Within G0W0@ωB97X-D3(BJ)//ωB97X-D3(BJ), gaseous CFClBr2 (name: dibromochlorofluoromethane) (remark: not checked against measurements) is found to have a vertical ionization energy from occupied level 11 (counted from the HOMO, degenerate levels as one) of 21.6 eV, a vertical ionization energy from occupied level 12 (counted from the HOMO, degenerate levels as one) of 25.6 eV, a vertical ionization energy from occupied level 13 (counted from the HOMO, degenerate levels as one) of 28.1 eV and a vertical ionization energy from occupied level 14 (counted from the HOMO, degenerate levels as one) of 39.4 eV. Within G0W0@ωB97X-D3(BJ)//ωB97X-D3(BJ), gaseous C4F10 (name: decafluorobutane) (remark: not checked against measurements) is found to have a vertical ionization energy from occupied level 11 (counted from the HOMO, degenerate levels as one) of 20.6 eV, a vertical ionization energy from occupied level 12 (counted from the HOMO, degenerate levels as one) of 21.2 eV, a vertical ionization energy from occupied level 13 (counted from the HOMO, degenerate levels as one) of 21.4 eV, a vertical ionization energy from occupied level 14 (counted from the HOMO, degenerate levels as one) of 21.9 eV, a vertical ionization energy from occupied level 15 (counted from the HOMO, degenerate levels as one) of 23.3 eV and a vertical ionization energy from occupied level 16 (counted from the HOMO, degenerate levels as one) of 24.2 eV. gaseous SiH3(iPr) (name: isopropylsilane) was studied in G0W0@ωB97X-D3(BJ)//ωB97X-D3(BJ) (remark: not checked against measurements), where its vertical ionization energy from occupied level 11 (counted from the HOMO, degenerate levels as one) equals 22.5 eV and its vertical ionization energy from occupied level 12 (counted from the HOMO, degenerate levels as one) equals 25.0 eV.